Simulation summary

* Hg3Zn2TeSe4 in #44: r2SCAN+rVV10 formation energy per atom -0.42 eV per atom
* MgCd3Se4 in #215: r2SCAN+rVV10 (remark: no self-trapped carrier was found) hole self-trapping energy 0.00 eV
* Ra2Mg16In in R3m: r²SCAN formation energy per atom -0.07 eV per atom
* AgGa5Se8 in #38: HSE computed minimum vertical gap between the valence and conduction bands 1.23 eV, computed E_g^SOC 1.19 eV
* CuGa2Te4 (001) surface in #82: RPBE (remark: relaxed again to a volume 10% larger than its try's) DFT (RPBE) adsorption energy for H* 0.36 eV, DFT-RPBE OH adsorption energy 0.13 eV, RPBE ΔΔE_ads (H − OH) 0.23 eV
* Sr3Ga2O6 in #139: DD-RSH-CAM with spin-orbit coupling computed energy by which the lowest direct gap exceeds the band gap with the DD-RSH-CAM functional 0.61 eV
* CaBiTaO5 in P1: HSE net magnetic moment μ 0.00 Bohr magnetons per atom
* Ti3VMo (100) surface in #11: r²SCAN work function Φ 3.59 eV